DFT results

r²SCAN predicts that a carbon atom occupying an arsenic lattice site in CuAu-I ordered InGaAs2 (In and Ga in alternate (001) planes (the real alloy is mostly random), charge -1, C2v symmetry, atom: the defect's C, with 2 Ga and 2 In as neighbours) has a single-atom (Einstein) wavenumber (stiffest axis, with all other atoms held) of 536 cm-1, a single-atom (Einstein) wavenumber (middle axis, with all other atoms held) of 519 cm-1 and a single-atom (Einstein) wavenumber (softest axis, with all other atoms held) of 502 cm-1.
RPBE-D3//r2SCAN+rVV10 predicts that acetone adsorbed on Si(100)-(2×1), with one OH and one H on each dimer, and every OH on the same side of the row (coverage 0.85 per nm², reacted: C3H7O (with H from the surface, on Si)) (remark: not checked against measurements; other products may be lower) has a reactive adsorption energy from the gas (negative if exothermic) of -1.37 eV.
r2SCAN on r2SCAN+rVV10 geometries predicts that intact adsorbed SiH4 on bare (001) surface of C54-TiSi2 (adsorption density 0.64 nm⁻²) (remark: the thin slab distorts; the surface is metastable, as it has a lower form) has a work function with the adsorbate of 4.11 eV.
ωB97M-V/SMD//B3LYP-D4 gives the fourth transition state in the aqueous cleavage of the Si-O bond of SiF3-OSiH3 (a cluster model of SiO2) by OH⁻ with N(CH3)4⁺ (3 further explicit waters, etchant at 1 mol/L, its parts already together, associative path; at this point: Si-O breaks) a Si-O Wiberg bond order (bond to the leaving group) of 0.16, an intrinsic atomic orbital charge on the central Si of 1.96 e and an intrinsic atomic orbital charge on the leaving O of -0.87 e.
DFT-LDA gives wurtzite Al0.67Sc0.33N containing 8.33 at.% gallium relative to total cations (0 GPa, Al28Sc16Ga4N48 quasirandom supercell, single configuration) (remark: the same calculation in r2SCAN+rVV10 missed its lab check) an optical permittivity perpendicular to c of 5.45 and an optical permittivity along c of 5.75.
r2SCAN with a full core hole gives an O atom (neighbours Zn at 1.84 Å (which has 3 O), In at 2.09 Å (6 O), In at 2.11 Å (6 O); 3.0 Å from the defect) at an O vacancy (charge 0; the missing O was bonded to 1 In, 1 Ga and 2 Zn; nearest metals Ga at 1.7 Å, In at 1.8 Å, Zn at 2.5 Å, Zn at 2.6 Å and Ga at 3.4 Å) in non-crystalline InGaZnO4 formed by cooling at 270 kelvin per picosecond (1 eV broadening, energies calibrated against the measured ZnO peak) (remark: not checked against measurements; a learned potential made the glass) a peak cross-section of the O K-edge absorption (1st of 3 peaks) of 1.14 Mb, a peak cross-section of the O K-edge absorption (2nd of 3 peaks) of 0.65 Mb and a peak cross-section of the O K-edge absorption (3rd of 3 peaks) of 0.63 Mb.
GGA-PBEsol gives polar orthorhombic (Pca21) Hf0.5Zr0.5O2 with Ge on 6.25% of the cation sites (uniform switching with polar-spacer interchange, (001) film, ε_biax = 0%, one quasirandom Hf15Zr15Ge2O64 cell) (remark: not checked against measurements) a switching barrier of 32.0 meV per formula unit, an energy of the reversed state relative to the start, with the dopants left in place of -0.2 meV per formula unit and a spontaneous polarization (half the charge switched along c) of 45.4 μC/cm².
HSE gives a molybdenum atom occupying an indium lattice site in cubic In2O3 (In site type: 6 × O at mean 2.19 Å, spin polarization 1 μB at q = +2 and 2 μB at q = +1, metastable minimum used for q = +2) (remark: the host also self-traps holes; such energies were too low in their lab check) a vertical emission energy if radiative (hole capture at charge +1) of 1.27 eV.
CCSD(T)//ωB97X-D3(BJ) predicts that the gas-phase dissociation CoBr(CO)2 → Co(CO)2 + Br (remark: not checked against measurements) has a bond dissociation energy at 0 K of 3.12 eV.
PBE0-D3(BJ)//ωB97X-D3(BJ) gives dissociative electron attachment to gas-phase GeFCl2 yielding F⁻ and GeCl2 (remark: not checked against measurements) a thermochemical threshold energy at 0 K of -0.08 eV.
a collision-limit estimate on ωB97M-V//PBE0-D3(BJ) predicts that the gas-phase reaction FeCpCl(CO)2 → FeCl(CO)2 + Cp (remark: not checked against measurements; unsure, as CCSD(T) disagrees; a ground state's spin is unsure) has a log10 of an upper bound on the high-pressure rate constant in s⁻¹ (200 °C) of -6.6, a log10 of an upper bound on the high-pressure rate constant in s⁻¹ (300 °C) of -1.6 and a log10 of an upper bound on the high-pressure rate constant in s⁻¹ (400 °C) of 1.9.
transition-state theory on ωB97M-V//r2SCAN+rVV10 gives the reaction N-H* + Hf(MeCp)2Me(OMe) → N-Hf(MeCp)2(OMe)* + CH4 (Hf(MeCp)2Me(OMe) = methoxo(methyl)bis(methylcyclopentadienyl)hafnium) on a-Si3N4 with an areal density of 4.3 per nm² for NH2 and 4.3 per nm² for NH (cell footprint 1.16 nm², gas pressure set to 10 Pa) (remark: r2SCAN+rVV10 missed its lab check on sticking probabilities; its edge-sharing tetrahedra may be unusually reactive; one patch of a glass that a learned potential made; the slab has a lower form; with estimated vibrations) a log10 of the rate constant of the reaction from the adsorbed state in s⁻¹ (250 °C) of 1.0.
r²SCAN predicts that a carbon–scandium defect pair (C_O–Sc_Hf) in monoclinic HfO2 (charge +2, at a 3-fold site of O, C1 symmetry, local vibrational mode: the highest of 2, mainly a stretch of O-C) (remark: its lab check passed, but had no case like this) has an isotope shift of the harmonic wavenumber (¹³C in place of ¹²C at the defect's C) of -25.9 cm-1 and an isotope shift of the harmonic wavenumber (¹⁸O in place of ¹⁶O at an O 1.37 Å from the defect's C) of -20.3 cm-1.
LAK gives YAgSi (P-62m) (r2SCAN structure) a product ρλ of resistivity and mean free path (constant mean free path, along a) of 168 ×10⁻¹⁶ Ω m², a product ρλ of resistivity and mean free path (constant mean free path, along c) of 60.8 ×10⁻¹⁶ Ω m² and a product ρλ of resistivity and mean free path (constant mean free path, from the conductivity's mean over directions) of 106 ×10⁻¹⁶ Ω m².
BEEF-vdW on rescaled rev-vdW-DF2 geometries predicts that the P_Ni defect at a site 4.0 Å under the (111) surface of ferromagnetically ordered Ni (remark: the same calculation in rev-vdW-DF2 missed its lab check on pure metals) has a substitution energy (P taken from gaseous PH3 minus 3/2 H2, Ni returned to ferromagnetic solid Ni) of -1.01 eV.
ωB97M-V//ωB97X-D3(BJ) gives the gas-phase dissociative electron attachment e⁻ + InMe2(GeH3) → InMe(GeH3) + CH3⁻ (remark: not checked against measurements) a thermochemical threshold energy at 0 K of 2.64 eV.